DFT results

Al-doped anatase TiO2 with 2 Al substituting for Ti and 1 oxygen vacancy per 32 formula units (lowest arrangement found, stress-free, space group C2/m, the ideal anatase cell's axes a ≤ b, single domain at 0 K and fixed strain) was studied in GGA-PBEsol (remark: the same calculation in r2SCAN+rVV10 missed its lab check), where its large-signal ε_r (E ∥ b, ±1 MV/cm) equals 57.2, its P_ind along b at 1 MV/cm equals 4.98 μC cm⁻² and its stored energy density U under an electric field of 1 MV/cm along b equals 2.47 J/cm³. Within GGA-PBEsol, a (001)-oriented SrTiO3/LaScO3 perovskite superlattice (1 and 1 cation planes in turn, stress-free, space group Pc, pseudocubic axes a ≤ b, single domain at 0 K and fixed strain) (remark: the same calculation in r2SCAN+rVV10 missed its lab check; the cell is polar, so this may be a frozen ferroelectric's response; omits the quantum motion that keeps real SrTiO3 non-polar) is found to have an ε_r (E ⊥ layers, between ±1 MV/cm) of 39.5, a field-induced polarisation at E = 1 MV/cm out of plane, stiffer polarity of 3.41 μC cm⁻², an energy storage density at E = 1 MV/cm perpendicular to the layers, stiffer sense of the field of 1.70 J/cm³, a polarization change ΔP from a field of 1 MV/cm perpendicular to the layers, in the softer sense of 3.41 μC cm⁻² and an energy storage density at E = 1 MV/cm perpendicular to the layers, softer sense of the field of 1.71 J/cm³. Within DFT-LDA, a rutile TiO2 supercell (16 formula units) with 1 C substituting for Ti (stress-free, space group Cm, the ideal rutile cell's axes a ≤ b, single domain at 0 K and fixed strain) (remark: the same calculation in r2SCAN+rVV10 missed its lab check; the cell is polar, so this may be a frozen ferroelectric's response; undoped rutile TiO2 comes out much too soft) is found to have an effective dielectric constant along the c axis over a ±1 MV/cm field range of 138, a field-induced polarization at 1 MV/cm along the c axis of 12.16 μC cm⁻² and a stored energy density at 1 MV/cm along the c axis of 5.69 J/cm³. rock-salt BaO with 1 Mg for Ba in 16 formula units (stress-free, space group R3m, pseudocubic axes a ≤ b ≤ c, single domain at 0 K and fixed strain) was studied in DFT-LDA (remark: not checked against measurements; the cell is polar, so this may be a frozen ferroelectric's response), where its effective dielectric constant along the c axis over a ±1 MV/cm field range equals 44.5, its field-induced polarization at 1 MV/cm along c (stiffer field polarity) equals 3.72 μC cm⁻², its energy-storage density W at E = 1 MV/cm (E ∥ c, stiffer polarity) equals 1.81 J/cm³, its induced dipole moment per unit volume at 1 MV/cm along +c or −c, whichever is dielectrically softer equals 3.98 μC cm⁻² and its energy stored per unit volume at 1 MV/cm with the field along c in the more easily polarised sense equals 1.98 J/cm³. Within GGA-PBEsol, rutile TiO2 with 1 Ti replaced by In and 1 interstitial hydrogen in a supercell of 16 formula units (lowest arrangement found, stress-free, space group P1, the ideal rutile cell's axes a ≤ b, single domain at 0 K and fixed strain) (remark: the same calculation in r2SCAN+rVV10 missed its lab check; the rutile cell can't hold a distortion that may lower it; the cell is polar, so this may be a frozen ferroelectric's response; undoped rutile TiO2 comes out much too soft) is found to have an effective dielectric constant along the c axis over a ±1 MV/cm field range of 311, a field-induced polarization at 1 MV/cm along c (stiffer field polarity) of 19.03 μC cm⁻², an energy-storage density W at E = 1 MV/cm (E ∥ c, stiffer polarity) of 7.86 J/cm³, an induced dipole moment per unit volume at 1 MV/cm along +c or −c, whichever is dielectrically softer of 35.82 μC cm⁻² and an energy stored per unit volume at 1 MV/cm with the field along c in the more easily polarised sense of 13.33 J/cm³. K/Ta co-substituted Sr4Ti3O10 (Ruddlesden-Popper phase, 2 K replacing Sr and 2 Ta replacing Ti in 2 f.u.) (lowest arrangement found, stress-free, space group C2, the ideal Ruddlesden-Popper cell's axes a ≤ b, single domain at 0 K and fixed strain) was studied in DFT-LDA (remark: the same calculation in r2SCAN+rVV10 missed its lab check; the Ruddlesden-Popper cell can't hold tilts that may lower it; the cell is polar, so this may be a frozen ferroelectric's response), where its large-signal ε_r (E ∥ b, ±1 MV/cm) equals 91.7, its P_ind along b at 1 MV/cm equals 8.03 μC cm⁻² and its stored energy density U under an electric field of 1 MV/cm along b equals 3.71 J/cm³. rutile-phase TiO2 containing 2 Al and 1 Mo in place of Ti atoms per 16 formula units (lowest arrangement found, stress-free, space group Cm, the ideal rutile cell's axes a ≤ b, single domain at 0 K and fixed strain) was studied in r2SCAN+rVV10 with PBEsol's Born charges and ε∞ (remark: this method missed its lab check; functionals disagree on whether it's polar; the cell is polar, so this may be a frozen ferroelectric's response; undoped rutile TiO2 comes out much too soft), where its effective dielectric constant along the c axis over a ±1 MV/cm field range equals 171, its field-induced polarization at 1 MV/cm along c (stiffer field polarity) equals 13.80 μC cm⁻², its energy-storage density W at E = 1 MV/cm (E ∥ c, stiffer polarity) equals 6.41 J/cm³, its induced dipole moment per unit volume at 1 MV/cm along +c or −c, whichever is dielectrically softer equals 16.29 μC cm⁻² and its energy stored per unit volume at 1 MV/cm with the field along c in the more easily polarised sense equals 7.93 J/cm³. a periodic (001) heterostructure of alternating B1-phase MgO and ZnO layers (2 and 1 cation planes in turn, stress-free, space group I4/mmm, pseudocubic axes a ≤ b, single domain at 0 K and fixed strain) was studied in r2SCAN+rVV10 with PBEsol's Born charges and ε∞ (remark: not checked against measurements; r2SCAN+rVV10 misses the rise in permittivity seen in real (Be,Mg)O films), where its ε_r (E ⊥ layers, between ±1 MV/cm) equals 12.3, its ΔP_⊥ at an out-of-plane field of 1 MV/cm equals 1.00 μC cm⁻² and its energy stored per unit volume at 1 MV/cm along the layer normal equals 0.50 J/cm³.